| Formula | System | Functional | Remark | Result |
|---|---|---|---|---|
| a-SiO₂ with a surface OH coverage of 4.1 per nm² | reaction O-H* + Hf(NMe2)4 → O-Hf(NMe2)3* + HNMe2 (Hf(NMe2)4 = tetrakis(dimethylamido)hafnium) at a full inhibitor layer of butylphosphonic acid (bound by BuPO3H2 + OH* → PC4H10O3* + H2O; 3.4 per nm²), less one molecule per cell,, 1.45 nm² periodic slab model | rev-vdW-DF2//r2SCAN+rVV10 | not checked against measurements; a higher saddle may lie on the way; an unconfirmed saddle; one patch of a glass that a learned potential made; the slab has a lower form | ETS relative to the separated reactants -0.69 eV; activation barrier from the adsorbed state 0.55 eV |
| amorphous Si₃N₄ surface with 4.3 NH₂ nm⁻² and 4.3 NH nm⁻² | reaction [C4H11O3Si]* + Mo(CO)6 → [C4H11O3Si]Mo(CO)5* + CO at a full inhibitor layer of butyltrihydroxysilane (bound by Si(nBu)(OH)3 + NH2* → SiC4H11O3* + NH3; 3.4 per nm²), 1.16 nm² periodic slab model | HSE06-D3(BJ)//r2SCAN+rVV10 | not checked against measurements; from a constrained structure, not a true saddle; its edge-sharing tetrahedra may be unusually reactive; one patch of a glass that a learned potential made; the slab has a lower form | ETS relative to the separated reactants 1.27 eV; activation barrier from the adsorbed state 1.80 eV |
| a-Al₂O₃ with a surface OH coverage of 7.2 per nm² | reaction O-[C3H9Si]* + MoO2Cl2 → O-MoO2Cl* + [C3H9Si]Cl at a full inhibitor layer of hexamethyldisilazane (bound by SiMe3(NHSiMe3) + H* → SiC3H9* + SiC3H11N; 2.7 per nm²), less one molecule per cell,, 1.11 nm² periodic slab model | r2SCAN+rVV10 | not checked against measurements; one patch of a glass that a learned potential made; the slab has a lower form | ETS relative to the separated reactants 0.14 eV; activation barrier from the adsorbed state 1.39 eV; reaction energy from the separated reactants to the adsorbed products -0.77 eV; reaction energy between isolated reactants and isolated products -0.31 eV |
| W(110) (clean surface) | reaction Mo(C6H6)2 → Mo(C6H6)* + C6H6* at a full inhibitor layer of acetic acid (bound by AcOH → C2H3O2* + ½ H2; 7.4 per nm²), less one molecule per cell,, 1.48 nm² periodic slab model | r2SCAN+rVV10 | not checked against measurements; a lower path may exist; a structure isn't fully relaxed; a surface atom is drawn up, over an unknown barrier; from a constrained structure, not a true saddle; the inhibitors move aside, over an unknown barrier | ETS relative to the separated reactants 8.50 eV; ΔETS, inhibited minus uninhibited surface, each at its best site 12.20 eV |
| bare Ru(0001) | reaction Ru(tmm)(CO)3 → Ru(tmm)(CO)2* + CO* (Ru(tmm)(CO)3 = tricarbonyl(trimethylenemethane)ruthenium), 1.01 nm² cell | r2SCAN+rVV10 | this method missed its lab check on barriers; an unconfirmed saddle | ETS relative to the separated reactants -3.94 eV |
| amorphous HfO2 with 6.7 OH per nm² | reaction [C4H10O3P]H* + Hf(OtBu)4 → [C4H10O3P]Hf(OtBu)3* + tBuOH (Hf(OtBu)4 = tetrakis(tert-butoxo)hafnium) at a full inhibitor layer of butylphosphonic acid (bound by BuPO3H2 + OH* → PC4H10O3* + H2O; 3.3 per nm²), 1.19 nm² cell | HSE06-D3(BJ)//r2SCAN+rVV10 | not checked against measurements; one patch of a glass that a learned potential made | ETS relative to the separated reactants 0.37 eV; reaction energy from the separated reactants to the adsorbed products 0.16 eV; reaction energy between isolated reactants and isolated products 0.46 eV |